Computed values

Crystal & Symmetry & System & Functional & Remark & Result \\
\hline
PdPt2Ni3Si6 & P4mm & - & SevenNet-l3i5 (machine-learned potential) & - & elastic stiffness constant C11 194.8 GPa; elastic stiffness constant C12 205.6 GPa; elastic stiffness constant C13 167.8 GPa; elastic stiffness constant C33 354.4 GPa; elastic stiffness constant C44 54.83 GPa \\
PbSi4Ge5 & I-4m2 & - & SevenNet-0 (machine-learned potential) & - & elastic stiffness constant C11 88.76 GPa; elastic stiffness constant C12 42.87 GPa; elastic stiffness constant C13 46.68 GPa; elastic stiffness constant C33 75.34 GPa; elastic stiffness constant C44 -2.13 GPa \\
mercury(II) phosphide (Hg3P2) & Pn-3m & - & PET-MAD-S 1.6 (machine-learned potential) & - & elastic stiffness constant C11 65.53 GPa; elastic stiffness constant C12 55.56 GPa; elastic stiffness constant C44 -3.21 GPa \\
Ba2HgB2O6 & R-3m & - & MACE-MPA-0 (machine-learned potential) & - & elastic stiffness constant C11 113.6 GPa; elastic stiffness constant C12 135.2 GPa; elastic stiffness constant C13 47.77 GPa; elastic stiffness constant C33 74.97 GPa; elastic stiffness constant C44 -4.36 GPa \\
KCu3MnS4 & P-43m & - & MACE-MPA-0 (machine-learned potential) & - & elastic stiffness constant C11 53.01 GPa; elastic stiffness constant C12 35.70 GPa; elastic stiffness constant C44 -24.26 GPa \\
Fe2RuGa & Fm-3m & - & SevenNet-l3i5 (machine-learned potential) & - & elastic stiffness constant C11 134.5 GPa; elastic stiffness constant C12 152.3 GPa; elastic stiffness constant C44 34.20 GPa \\
RuTiAl2 & Fm-3m & - & MACE-MPA-0 (machine-learned potential) & doubtful: the cell is unstable against strain in DFT & elastic stiffness constant C11 113.6 GPa; elastic stiffness constant C12 174.0 GPa; elastic stiffness constant C44 86.38 GPa \\
Co3Cu3Sn2 & R3m & - & MACE-MPA-0 (machine-learned potential) & - & elastic stiffness constant C11 126.9 GPa; elastic stiffness constant C12 123.2 GPa; elastic stiffness constant C13 82.75 GPa; elastic stiffness constant C33 122.4 GPa; elastic stiffness constant C44 24.29 GPa \\
CuInTe2 & P3m1 & - & PET-OMAD-S (machine-learned potential) & - & elastic stiffness constant C11 66.16 GPa; elastic stiffness constant C12 43.12 GPa; elastic stiffness constant C13 28.44 GPa; elastic stiffness constant C33 85.32 GPa; elastic stiffness constant C44 -15.10 GPa \\
hafnium (Hf) & Im-3m & P = 2 GPa & PET-MAD-S 1.6 (machine-learned potential) & - & elastic stiffness constant C11 34.72 GPa; elastic stiffness constant C12 119.5 GPa; elastic stiffness constant C44 66.46 GPa \\
Mg2BiBr & R-3m & - & MACE-MPA-0 (machine-learned potential) & - & elastic stiffness constant C11 38.52 GPa; elastic stiffness constant C12 35.31 GPa; elastic stiffness constant C13 24.42 GPa; elastic stiffness constant C33 52.09 GPa; elastic stiffness constant C44 2.72 GPa \\
AgYO2 & R-3m & - & PBEsol & doubtful: the cell is unstable against strain in DFT & elastic stiffness constant C11 240.8 GPa; elastic stiffness constant C12 105.5 GPa; elastic stiffness constant C13 80.69 GPa; elastic stiffness constant C33 125.1 GPa; elastic stiffness constant C44 2.83 GPa \\
PdPtZn2 & P4/mmm & - & SevenNet-0 (machine-learned potential) & - & elastic stiffness constant C11 131.2 GPa; elastic stiffness constant C12 140.7 GPa; elastic stiffness constant C13 128.9 GPa; elastic stiffness constant C33 142.0 GPa; elastic stiffness constant C44 39.41 GPa \\
β-PtTi & - & - & PBE & doubtful: the cell is unstable against strain in DFT & elastic stiffness constant C11 172.6 GPa; elastic stiffness constant C12 204.7 GPa \\
BaZnBiF & P4/nmm & - & LDA & doubtful: the cell is unstable against strain in DFT & elastic stiffness constant C11 98.02 GPa; elastic stiffness constant C12 37.04 GPa; elastic stiffness constant C13 40.11 GPa; elastic stiffness constant C33 49.99 GPa; elastic stiffness constant C44 -191.9 GPa \\
RhNiCuAl & P4mm & - & MACE-MPA-0 (machine-learned potential) & doubtful: it relaxed to a cell whose proportions differ from the given one's by over 8% & elastic stiffness constant C11 123.5 GPa; elastic stiffness constant C12 175.3 GPa; elastic stiffness constant C13 153.9 GPa; elastic stiffness constant C33 243.9 GPa; elastic stiffness constant C44 81.44 GPa \\